| Crystal | Space group | System | lab value | Functional | Remark | Result |
|---|---|---|---|---|---|---|
| rock-salt zirconium carbide | - | at 6 GPa | ZrC (fcc, Fm-3m) at ambient pressure: a = 4.693 Å, density 6.7 g/cm³ | GGA-PBEsol | - | lattice parameter a 4.634 Å; ρ 6.891 g/cc; average nearest-neighbor distance 2.317 Å; smallest first-neighbour distance of carbon 2.317 Å; maximum distance from C to its first-shell neighbors 2.317 Å; relative change in volume ΔV/V0 -2.390 % |
| C11b Ni2Ta | - | +2% uniaxial strain along [110], other dimensions held | - | EAM (force field) | doubtful: it relaxed to a cell whose proportions differ from the given one's by over 8% | energy relative to the unstrained structure 4.067 meV/atom; uniaxial normal stress (compression negative) 5.074 GPa |
| Hf2TiC2N | P-3m1 | - | - | GGA-PBE | - | electronic DOS in a window of about ±0.2 eV centered on the Fermi energy 0.183 states/eV per atom |
| rhombohedral antimony | - | +2% biaxial strain in the (0001) plane, other dimensions held | - | GGA-PBEsol | - | Drude plasma energy ħω_p averaged over directions 2.591 eV; basal-plane Drude plasma energy ħω_p 2.822 eV; ħω_p,c 2.053 eV; orientation-averaged ρλ product 67.64 10⁻¹⁶ Ω m²; ρλ perpendicular to the c-axis 59.77 10⁻¹⁶ Ω m²; ρλ along the c-axis 91.82 10⁻¹⁶ Ω m² |